Computed values

Formula  Symmetry  Theory  Result
La8Bi3AsTe4  R-3m  r²SCAN+rVV10  ε_2^inter(0.5 eV) 7.6; ε_2^inter(0.75 eV) 3.2; ε_2^inter(1 eV) 1.4; ε_2^inter(1.25 eV) 0.92; ε_2^inter(1.5 eV) 1.5; ε_2^inter(2 eV) 5.4
tetragonal HfZnGa6  P4/mmm  r2SCAN meta-GGA  partial DOS of Hf 5d states at E_F per eV and Hf atom 0.91; partial DOS of Zn 3d states at E_F per eV and Zn atom 0.010; partial DOS of Ga 4s states at E_F per eV and Ga atom 0.076; partial DOS of Ga 4p states at E_F per eV and Ga atom 0.21
tetragonal La2Pd4GeP3  P4mm  r2SCAN meta-GGA  plasma frequency 4.11 eV; root-mean-square Fermi velocity 5.85 ×10⁵ m/s; resistivity–mean free path product (ρλ) 17.4 ×10⁻¹⁶ Ω m²; lowest free-carrier plasma energy 4.03 eV; highest plasma frequency ω_p in any direction 4.26 eV; product of bulk resistivity and mean free path (ρ_0λ) along the optimal axis 16.8 ×10⁻¹⁶ Ω m²
Cr2Pd9Zn  P4/mmm  r2SCAN meta-GGA  average Cr Bader charge 1.03 e; average Pd Bader charge -0.29 e; average Zn Bader charge 0.57 e
Ba2Au4Ga3Si  P-4m2  r2SCAN meta-GGA  per-atom electron population of the occupied Ga(4p) states 2.5; gallium 4p band centre (filled states only, Fermi level at zero) -2.95 eV; per-atom electron population of the occupied Si(3p) states 3.1; silicon 3p band centre (filled states only, Fermi level at zero) -3.03 eV
Li4Th3Sn4  Immm  r2SCAN meta-GGA  N(E_F) including spin-orbit coupling 0.39 per eV per atom
Co2FeF8  Fmm2  r²SCAN+U  modulus of elasticity in shear 39.3 GPa; modulus of elasticity in tension 106 GPa; Poisson's ratio ν 0.35; density 4.50 g cm⁻³; bulk modulus −V(∂P/∂V) 114 GPa; elastic anisotropy (universal index) 1.9
Pt3Bi2Sb2  P21/c  r2SCAN meta-GGA  partial DOS of Pt 5d states at E_F per eV and Pt atom 0.26; partial DOS of Bi 6s states at E_F per eV and Bi atom 0.046; partial DOS of Bi 6p states at E_F per eV and Bi atom 0.37; partial DOS of Sb 5s states at E_F per eV and Sb atom 0.067; partial DOS of Sb 5p states at E_F per eV and Sb atom 0.44